Simulation summary

Task: estimate the r2SCAN+rVV10 result for a Cl atom (in ClH2Si; bonded to Si, and to Zr of the surface) of reacted SiH2Cl2 (split into ClH2Si (on O and Zr) and Cl (on Zr)) on bare monoclinic ZrO2(-111) (coverage 0.75 per nm²) (remark: other products may be lower).
Answer: bond distance R(Cl–Si) 2.13 Å, r(Cl_ads–Zr_surf) 2.91 Å and height relative to the topmost heavy atom of the surface before adsorption 2.0 Å

Q: What does TASK give for substitutional N on an O site near the amorphous HfO2/amorphous InGaZn4O7 interface (at a depth of 2.7 Å in amorphous InGaZn4O7 from interface 1) (remark: one site in one model; a metastable level in HSE06; the glass itself may hold the carrier; the same calculation in HSE06 missed its lab check)?
A: The (+1/0) charge transition level above the VBM of amorphous InGaZn4O7 is 0.44 eV.

Task: estimate the r²SCAN result for F at the fcc Ir Σ9 (114)[1-10] symmetric tilt GB (Ir-site substitution, d = 0.2 Å from the GB plane, GB area per solute 1.25 nm²) (remark: this method missed its lab check).
Answer: energy change on moving the solute from a substitutional site in bulk Ir to the segregation site -1.41 eV

Q: What does scalar-relativistic LDA give for a pair of neutral Co and I atoms in vacuum (lowest potential curve found, separated-atom asymptote set to zero) (remark: not checked against measurements)?
A: The pair interaction energy at an interatomic distance of 1.3 Å is 36.99 eV, the pair interaction energy at an interatomic distance of 1.4 Å is 22.19 eV, the pair interaction energy at an interatomic distance of 1.5 Å is 12.64 eV, the pair interaction energy at an interatomic distance of 1.6 Å is 6.428 eV, the pair interaction energy at an interatomic distance of 1.8 Å is -0.184 eV and the pair interaction energy at an interatomic distance of 2 Å is -2.868 eV.

Task: estimate the r2SCAN on HSE06 geometries result for the complex formed by a N atom occupying an O lattice site and a missing O atom in B4 OZn (charge 0, spin 1/2, about Cs symmetry, nucleus: O with 4 Zn at 1.94 to 1.99 Å, 1.94 Å from the atom with the most spin, mean of 2 alike, the higher in isotropic coupling's size of 2 such) (remark: this charge is never the stable one; in a test radical the isotropic part was over 25% off the all-electron value).
Answer: ¹⁷O isotropic hyperfine coupling constant -17.3 MHz and ¹⁷O dipolar hyperfine coupling T (A∥ = a_iso + 2T) -4.07 MHz

Q: What does harmonic transition-state theory on r2SCAN+rVV10//rev-vdW-DF2 give for BH2* → BH* + H* on Mo(111) (remark: the same calculation in rev-vdW-DF2 missed its lab check on barriers)?
A: The log10 of the rate constant of the forward reaction in s⁻¹ at 200 °C is 8.9, the log10 of the rate constant of the forward reaction in s⁻¹ at 300 °C is 9.6, the log10 of the rate constant of the forward reaction in s⁻¹ at 400 °C is 10.2 and the log10 of the reverse reaction rate per site in s⁻¹ at unit coverages and 300 °C is 8.7.

Task: estimate the r2SCAN-D4//ωB97X-D3(BJ) result for NH2⁻ formation from RhF(NH2) by gas-phase DEA with loss of neutral RhF (remark: not checked against measurements; a ground state's spin is unsure; an electronic state is unsure).
Answer: 0 K thermochemical limit for the reaction 2.43 eV

Task: estimate the ωB97X-D3(BJ) result for the product-complex minimum on the gas-phase potential energy surface for the protolysis Rh(CH2CHCH2)3 + HI → Rh(CH2CHCH2)2I + CH3CHCH2 (spin singlet).
Answer: H–C distance (bond formed in the reaction) 1.10 Å and MBO(H–C) for the bond formed during the reaction 0.96